Computed values

| Crystal | Symmetry | Case | Method | Result |
|---|---|---|---|---|
| AsO2 | #62 | two-dimensional crystal, 1L nanosheet | HSE06+D3 | mean distance to the nearest neighbour 1.707 Å; height between the outermost atoms 5.494 Å; lattice constant a 5.309 Å; lattice constant b 6.756 Å |
| CaHgBr2 | R-3m | (11-20) surface, 10.4 Å film | HSE06 | mean distance to the nearest neighbour 2.992 Å; distance between the film's outermost nuclei 8.723 Å; shortest distance between two atoms 2.742 Å |
| Cd2HgSeTe2 (010) surface | #36 | 11.7 Å slab | HSE06 | mean distance to the nearest neighbour 2.685 Å; distance between the film's outermost nuclei 9.740 Å; shortest distance between two atoms 2.533 Å |
| HfFeNiSi2 | I-4m2 | (100) surface, 5.5 Å film | PBEsol | mean distance to the nearest neighbour 2.318 Å; distance between the film's outermost nuclei 4.106 Å; shortest distance between two atoms 2.172 Å |
| Ti3Ru2Pt (110) surface | #123 | 8.8 Å slab | r2SCAN | mean distance to the nearest neighbour 2.562 Å; distance between the film's outermost nuclei 6.778 Å; shortest distance between two atoms 2.424 Å |
| CsScCdCl6 (11-20) surface | #149 | 6.7 Å slab | HSE06 | mean distance to the nearest neighbour 2.520 Å; distance between the film's outermost nuclei 6.537 Å; shortest distance between two atoms 2.309 Å |
| Ir8Rh2Co | C2/m | (001) surface, 11.6 Å film | r2SCAN | mean distance to the nearest neighbour 2.612 Å; distance between the film's outermost nuclei 10.70 Å; shortest distance between two atoms 2.517 Å |
| Au3Cu2 (001) surface | #71 | 7.5 Å slab | r2SCAN | mean distance to the nearest neighbour 2.660 Å; distance between the film's outermost nuclei 5.817 Å; shortest distance between two atoms 2.651 Å |
| ZrCo2P2 | - | thin film exposing the (100) face, approximately 7 Å thick, indexed in the ordered unit cell, with Mn on the outermost Co sites | PBEsol | mean distance to the nearest neighbour 2.285 Å; height between the outermost atoms 5.741 Å; distance from a replaced site to the nearest atom of the rest of the film 2.196 Å |
| Mo3Ge2Si4 (110) surface | #139 | 9.1 Å slab | r2SCAN | mean distance to the nearest neighbour 2.545 Å; distance between the film's outermost nuclei 7.154 Å; shortest distance between two atoms 2.493 Å |
| Zr3NbS8 | #166 | two-dimensional crystal, 1L nanosheet | r2SCAN+rVV10 | mean distance to the nearest neighbour 2.518 Å; height between the outermost atoms 2.962 Å; lattice constant a 7.198 Å |
| Ta3MnRu2 | - | (110) film, about 9 Å thick, with Fe for the outermost Mn | PBEsol | mean distance to the nearest neighbour 2.592 Å; height between the outermost atoms 6.700 Å; distance from a replaced site to the nearest atom of the rest of the film 2.457 Å |
| CdSnCl6 (10-10) surface | #148 | 9.0 Å slab | HSE06 | mean distance to the nearest neighbour 2.410 Å; distance between the film's outermost nuclei 10.65 Å; shortest distance between two atoms 2.277 Å |
| Fe3As | P63/mmc | (10-10) surface, 13.0 Å film | PBEsol | mean distance to the nearest neighbour 2.444 Å; distance between the film's outermost nuclei 11.81 Å; shortest distance between two atoms 2.374 Å |
| Sc3Ru2Co | P4/mmm | (110) surface, 8.9 Å film | r2SCAN | mean distance to the nearest neighbour 2.651 Å; distance between the film's outermost nuclei 6.669 Å; shortest distance between two atoms 2.549 Å |
| CoCr2Se4 (110) surface | #12 | 6.8 Å slab | r2SCAN | mean distance to the nearest neighbour 2.416 Å; distance between the film's outermost nuclei 5.909 Å; shortest distance between two atoms 2.397 Å |
| CsTlZn2Sb2 (11-20) surface | #164 | 4.5 Å slab | HSE06 | mean distance to the nearest neighbour 2.825 Å; distance between the film's outermost nuclei 3.901 Å; shortest distance between two atoms 2.512 Å |
| Au2Cu (10-10) surface | #189 | 13.0 Å slab | r2SCAN | mean distance to the nearest neighbour 2.660 Å; distance between the film's outermost nuclei 11.18 Å; shortest distance between two atoms 2.615 Å |
| SrMg2In6 (100) surface | #71 | 4.4 Å slab | r2SCAN | mean distance to the nearest neighbour 2.959 Å; distance between the film's outermost nuclei 3.717 Å; shortest distance between two atoms 2.868 Å |
| ScNbO4 (010) surface | #15 | 10.5 Å slab | HSE06 | mean distance to the nearest neighbour 1.909 Å; distance between the film's outermost nuclei 9.953 Å; shortest distance between two atoms 1.840 Å |
| Ag2SiTe3 | Cc | (010) surface, 6.6 Å film | r2SCAN | mean distance to the nearest neighbour 2.569 Å; distance between the film's outermost nuclei 5.282 Å; shortest distance between two atoms 2.464 Å |
| Te (010) surface | #19 | 8.5 Å slab | PBEsol | mean distance to the nearest neighbour 2.787 Å; distance between the film's outermost nuclei 7.011 Å; shortest distance between two atoms 2.765 Å |
| YCr2O6 (10-11) surface | #162 | 12.7 Å slab | r2SCAN | mean distance to the nearest neighbour 1.813 Å; distance between the film's outermost nuclei 11.88 Å; shortest distance between two atoms 1.628 Å |
| GaSF | #156 | two-dimensional crystal, 4 ML | r2SCAN+D3(BJ) | mean distance to the nearest neighbour 1.923 Å; height between the outermost atoms 18.39 Å; mean spacing of the layers 5.231 Å |